First-principles data

[a learned potential, which relaxed it where DFT didn't] Ba2SrS2 (P-3m1): volume after relaxation with a machine-learning potential only = 36.50 Å^3/atom, formation energy after relaxation with a machine-learned potential only = -1.875 eV per atom, ΔE_hull from MLFF-only structural relaxation = 104 meV atom⁻¹
[a learned potential, which relaxed it where DFT didn't] tetragonal La2MgSb2Te3 (I4/mmm): volume after relaxation with a machine-learning potential only = 29.59 Å^3/atom, formation energy after relaxation with a machine-learned potential only = -1.325 eV per atom, ΔE_hull from MLFF-only structural relaxation = 48 meV atom⁻¹
[a learned potential, which relaxed it where DFT didn't] tetragonal calcium yttrium arsenide Ca3Y5As4 (P4mm): volume after relaxation with a machine-learning potential only = 30.02 Å^3/atom, formation energy after relaxation with a machine-learned potential only = -1.118 eV per atom, ΔE_hull from MLFF-only structural relaxation = 65 meV atom⁻¹
[a learned potential, which relaxed it where DFT didn't] hexagonal scandium nickel beryllium silicide Sc3NiBe3Si2 (P-62m): volume after relaxation with a machine-learning potential only = 14.22 Å^3/atom, formation energy after relaxation with a machine-learned potential only = -0.522 eV per atom, ΔE_hull from MLFF-only structural relaxation = 70 meV atom⁻¹
[a learned potential, which relaxed it where DFT didn't] Li3IrAl4 (P4/mmm): volume after relaxation with a machine-learning potential only = 13.96 Å^3/atom, formation energy after relaxation with a machine-learned potential only = -0.408 eV per atom, ΔE_hull from MLFF-only structural relaxation = 67 meV atom⁻¹
[a learned potential, which relaxed it where DFT didn't] AgSn4Sb4P (R-3m): volume after relaxation with a machine-learning potential only = 25.47 Å^3/atom, formation energy after relaxation with a machine-learned potential only = 0.034 eV per atom, ΔE_hull from MLFF-only structural relaxation = 70 meV atom⁻¹
[a learned potential, which relaxed it where DFT didn't] orthorhombic NiGa2 intermetallic (Cmcm): volume after relaxation with a machine-learning potential only = 14.74 Å^3/atom, formation energy after relaxation with a machine-learned potential only = -0.370 eV per atom, ΔE_hull from MLFF-only structural relaxation = 32 meV atom⁻¹
[a learned potential, which relaxed it where DFT didn't] orthorhombic niobium tungsten oxide NbWO5 (Amm2): volume after relaxation with a machine-learning potential only = 13.33 Å^3/atom, formation energy after relaxation with a machine-learned potential only = -2.420 eV per atom, ΔE_hull from MLFF-only structural relaxation = 85 meV atom⁻¹